Calculated properties

1. Ir6GaSn2B3 (P-62m), (0001) surface, slab: large: DFT (r2SCAN) adsorption energy of H by r2SCAN -0.36 eV, adsorption energy of S by r2SCAN -1.28 eV, adsorption energy of H less that of S by r2SCAN 0.93 eV
2. anti-rutile Ti2N, (110) slab: DFT (r2SCAN) adsorption energy of H by r2SCAN -1.30 eV
3. rhombohedral W2NiP4 (R-3m), (0001) slab: DFT (r2SCAN) adsorption energy of H by r2SCAN -0.80 eV, adsorption energy of SH by r2SCAN -0.94 eV, adsorption energy of H less that of SH by r2SCAN 0.13 eV
4. padmaite (BiPdSe), (100) slab, slab: large: DFT (r2SCAN) adsorption energy of H by r2SCAN 0.03 eV, adsorption energy of CO by r2SCAN -0.68 eV, adsorption energy of H less that of CO by r2SCAN 0.71 eV
5. Ti2Ni3Sb3 (Imm2), (010) surface, slab: large: DFT (r2SCAN) adsorption energy of H by r2SCAN -1.13 eV, adsorption energy of N by r2SCAN -1.37 eV, adsorption energy of H less that of N by r2SCAN 0.25 eV
6. monoclinic WNi6Sn (P2_1/m), (001) slab: DFT (r2SCAN) adsorption energy of H by r2SCAN -0.76 eV, adsorption energy of Cl by r2SCAN -1.26 eV, adsorption energy of H less that of Cl by r2SCAN 0.50 eV
7. trigonal Ni9Zn2Al7 (P-31m), (10-10) slab, slab: large: DFT (r2SCAN) adsorption energy of H by r2SCAN -0.54 eV, adsorption energy of CH3 by r2SCAN 0.62 eV, adsorption energy of H less that of CH3 by r2SCAN -1.16 eV
8. tetragonal HfZrPd (P4/nmm), (001) slab, slab: large: DFT (r2SCAN) adsorption energy of H by r2SCAN -0.29 eV
9. orthorhombic UBC (Cmcm), (010) slab, slab: large: DFT (r2SCAN) adsorption energy of H by r2SCAN -0.43 eV
10. orthorhombic MgMoB4 (Immm), (112) slab, slab: large: DFT (r2SCAN) adsorption energy of H by r2SCAN -0.97 eV, adsorption energy of N by r2SCAN -1.07 eV, adsorption energy of H less that of N by r2SCAN 0.10 eV
11. orthorhombic Lu5Sc5Ir8Si20 (Amm2), (010) slab: DFT (r2SCAN) adsorption energy of H by r2SCAN -0.70 eV, adsorption energy of CO by r2SCAN -1.90 eV, adsorption energy of H less that of CO by r2SCAN 1.20 eV
12. monoclinic AgPd7S8 (P2/m), (100) slab, slab: large: DFT (r2SCAN) adsorption energy of H by r2SCAN -0.29 eV, adsorption energy of S by r2SCAN -0.23 eV, adsorption energy of H less that of S by r2SCAN -0.05 eV
13. trigonal Rh2In3 (P-3m1), (0001) slab, slab: large: DFT (r2SCAN) adsorption energy of H by r2SCAN -0.51 eV, adsorption energy of S by r2SCAN -0.92 eV, adsorption energy of H less that of S by r2SCAN 0.41 eV
14. ZrSiO (P4/nmm), (001) surface, slab: large: DFT (r2SCAN) adsorption energy of H by r2SCAN -0.78 eV
15. trigonal Hf8Ti24CuC20S16 (P3m1), (0001) slab, slab: large: DFT (r2SCAN) adsorption energy of H by r2SCAN -0.24 eV, adsorption energy of OH by r2SCAN 0.82 eV, adsorption energy of H less that of OH by r2SCAN -1.05 eV
16. orthorhombic Cu3Ge (Cmcm), (010) slab: DFT (r2SCAN) adsorption energy of H by r2SCAN -0.45 eV, adsorption energy of CH3 by r2SCAN 0.60 eV, adsorption energy of H less that of CH3 by r2SCAN -1.06 eV
17. Ni2RuAl2Te (P4/nmm), (001) surface, slab: large: DFT (r2SCAN) adsorption energy of H by r2SCAN 0.10 eV, adsorption energy of OOH by r2SCAN 4.76 eV, adsorption energy of H less that of OOH by r2SCAN -4.66 eV
18. triclinic Fe2CoNiP8 (P1), (100) slab, slab: large: DFT (r2SCAN) adsorption energy of H by r2SCAN -0.60 eV
19. orthorhombic Ni4GeAs (Pnma), slab: large: DFT (r2SCAN) adsorption energy of H by r2SCAN -0.45 eV, adsorption energy of Cl by r2SCAN -1.29 eV, adsorption energy of H less that of Cl by r2SCAN 0.83 eV
20. tetragonal Hf2CuAl9 (P4/mmm), (001) slab, slab: large: DFT (r2SCAN) adsorption energy of H by r2SCAN -0.07 eV, adsorption energy of N by r2SCAN -0.89 eV, adsorption energy of H less that of N by r2SCAN 0.83 eV
21. MgRuGa2 (P21/c): DFT (r2SCAN) adsorption energy of H by r2SCAN -0.74 eV
22. NaLuPt6Ag2B2 (R3m), (0001) surface: DFT (r2SCAN) adsorption energy of H by r2SCAN -0.32 eV, adsorption energy of S by r2SCAN -1.18 eV, adsorption energy of H less that of S by r2SCAN 0.86 eV
23. cubic PdSbAs (P2_13), (100) slab, slab: large: DFT (r2SCAN) adsorption energy of H by r2SCAN 0.06 eV, adsorption energy of CO by r2SCAN -0.44 eV, adsorption energy of H less that of CO by r2SCAN 0.50 eV
24. monoclinic MgNiPt4Zn4 (Pm), (001) slab, slab: large: DFT (r2SCAN) adsorption energy of H by r2SCAN -0.67 eV, adsorption energy of S by r2SCAN -1.30 eV, adsorption energy of H less that of S by r2SCAN 0.64 eV
25. Mn6AlSi (P4/mmm), (112) surface, slab: large: DFT (r2SCAN) adsorption energy of H by r2SCAN -0.81 eV, adsorption energy of N by r2SCAN -0.89 eV, adsorption energy of H less that of N by r2SCAN 0.08 eV
26. orthorhombic RuIrSn8 (C222), (010) slab, slab: large: DFT (r2SCAN) adsorption energy of H by r2SCAN 0.11 eV, adsorption energy of CO by r2SCAN -0.42 eV, adsorption energy of H less that of CO by r2SCAN 0.53 eV
27. monoclinic Ni5Zn3Ga2 (C2/m): DFT (r2SCAN) adsorption energy of H by r2SCAN -0.60 eV, adsorption energy of CH3 by r2SCAN 0.69 eV, adsorption energy of H less that of CH3 by r2SCAN -1.29 eV
28. Co2Ni5 (C2/c), (201) surface: DFT (r2SCAN) adsorption energy of H by r2SCAN -0.62 eV, adsorption energy of S by r2SCAN -2.00 eV, adsorption energy of H less that of S by r2SCAN 1.39 eV
29. orthorhombic Ni3SnGe2 (Immm), (010) slab, slab: large: DFT (r2SCAN) adsorption energy of H by r2SCAN -0.48 eV, adsorption energy of Cl by r2SCAN -0.88 eV, adsorption energy of H less that of Cl by r2SCAN 0.39 eV
30. Zr7N8 (P-1): DFT (r2SCAN) adsorption energy of H by r2SCAN -0.15 eV
31. tetragonal ZrW3Zn (P4/nmm), (001) slab, slab: large: DFT (r2SCAN) adsorption energy of H by r2SCAN -0.53 eV, adsorption energy of N by r2SCAN -2.09 eV, adsorption energy of H less that of N by r2SCAN 1.57 eV
32. orthorhombic CaPdIn2 (Cmcm), (010) slab, slab: large: DFT (r2SCAN) adsorption energy of H by r2SCAN -0.09 eV, adsorption energy of CO by r2SCAN -0.81 eV, adsorption energy of H less that of CO by r2SCAN 0.72 eV